DFT-HSE06 run on an O vacancy near the interface of Al2O3 on In0.5Ga0.5As(110), 4.2 Å into the amorphous Al2O3 from interface 2, the lower (110) face of In0.5Ga0.5As against Al2O3, at a site bonded to 3 Al (remark: one site in one model; shallow levels aren't counted; includes a wider rearrangement of the stack; a lower structure may be missing) finished: lowest-energy charge state over the entire In0.5Ga0.5As bandgap = 2 e